According to GGA-PBEsol, Zr₃NbN₄ (zirconium niobium nitride) (Pm3̄m) (remark: doubtful: it includes the strain energy of another functional's geometry) has a ΔHf of -1.8 eV per atom.
At the GGA-PBEsol level, ordered Al₀.₅Sc₀.₂₅Ga₀.₂₅N (Cm) shows a ΔHf of -1.2 eV per atom.
According to MACE-MPA-0 (machine-learned potential), Cs₃Sn₂PbBr₉ (cesium tin lead bromide) (P3̄m1) has a ΔHf of -1.4 eV per atom.
At the MACE-MPA-0 (machine-learned potential) level, ordered Mg₀.₅Cd₀.₅SnO₃ (Cm) shows a ΔHf of -1.8 eV per atom.
According to RPBE, ordered Mg₀.₅Zn₀.₅Sn₀.₅Ge₀.₅O₃ (R3) has a ΔHf of -1.7 eV per atom.
At the GGA-PBEsol level, PbSnSi₂Ge₄ (Fmm2) shows a ΔHf of 0.2 eV per atom.
At the rev-vdW-DF2 level, PtSSe (P21/m) (remark: doubtful: it includes the strain energy of another functional's geometry) shows a ΔHf of -0.4 eV per atom.
According to rSCAN, GaAl3PAs3 (Amm2) (remark: doubtful: it includes the strain energy of another functional's geometry) has a ΔHf of -0.6 eV per atom.
According to MACE-MPA-0 (machine-learned potential), ordered Al₀.₆₂₅Ga₀.₃₇₅N (P4̄) has a ΔHf of -1.1 eV per atom.
At the r²SCAN level, CaMgNi₄O₈ (calcium magnesium nickel oxide) (I4̄) shows a ΔHf of -1.6 eV per atom.
At the MACE-MPA-0 (machine-learned potential) level, TiHf₂NbO₈ (titanium hafnium niobium oxide) (Pmmm) shows a ΔHf of -3.3 eV per atom.
At the PET-OMAD-S (machine-learned potential) level, ZrLi intermetallic (P4/nmm) shows a ΔHf of 0.1 eV per atom.
According to PET-OMat-S (machine-learned potential), TaNb3P4 (Cm) has a ΔHf of -1.0 eV per atom.
According to LDA, Cs₄Ba₅Na₃ intermetallic (Amm2) has a ΔHf of 0.1 eV per atom.
At the rVV10 level, a sheet of GeSb2S2Te2 (R3m) (1 layer) shows a ΔHf of -0.1 eV per atom.
According to r²SCAN, Pt₃Pd₅Ge₄Si₄ (Pm) (remark: doubtful: it includes the strain energy of another functional's geometry) has a ΔHf of -0.5 eV per atom.
According to PET-OMat-S (machine-learned potential), Ga₃PAsSb (P3m1) has a ΔHf of -0.2 eV per atom.
According to GGA-PBEsol, ordered Cd₀.₅Mg₀.₅Te (P3m1) has a ΔHf of -0.6 eV per atom.
At the GGA-PBEsol level, θ-TaN (P-6m2) shows a ΔHf of -1.4 eV per atom. When TaN (phase not stated) is measured, the formation enthalpy is -58.2 kcal/mol (298 K).
At the GGA-PBEsol level, In₃TeSeS (P3m1) shows a ΔHf of -0.4 eV per atom.
According to MS2, CaAgP (calcium silver phosphide) (P6̄2m) (remark: doubtful: it includes the strain energy of another functional's geometry) has a ΔHf of -0.8 eV per atom.
According to GGA-PBEsol, Pd₃NiGe₂Si₂ (Pm) has a ΔHf of -0.5 eV per atom.
According to GGA-PBEsol, Cs2Y2Hg2SeS5 (Amm2) has a ΔHf of -1.3 eV per atom.
At the GGA-PBEsol level, TiSiN2O (Cc) shows a ΔHf of -1.7 eV per atom.
At the PET-MAD-S 1.6 (machine-learned potential) level, CsK3F4 (Pm-3m) shows a ΔHf of -2.9 eV per atom.
At the optB88-vdW level, ordered Ta₀.₅Nb₀.₅S₂ (P6₃/mmc) shows a ΔHf of -1.3 eV per atom.
At the LDA level, a freestanding sheet of 3R-TaS₂ (R3m) (1 layer) (remark: doubtful: it includes the strain energy of another functional's geometry) shows a ΔHf of -1.2 eV per atom.
According to MACE-MPA-0 (machine-learned potential), CdMg₅Se₄S₂ (Cm) has a ΔHf of -1.2 eV per atom.
At the GGA-PBE level, MnSTe (Pca2₁) (remark: doubtful: it includes the strain energy of another functional's geometry) shows a ΔHf of -0.2 eV per atom.
According to SevenNet-l3i5 (machine-learned potential), ordered Hf₀.₅Ti₀.₅Si (Pmc2₁) has a ΔHf of -0.8 eV per atom.
At the GGA-PBE level, Rb₂Pd₃Te₄ (rubidium palladium telluride) (Fddd) shows a ΔHf of -0.6 eV per atom.
According to GGA-PBE, AuCrS₂ (gold chromium sulfide) (R3̄m) has a ΔHf of -0.5 eV per atom.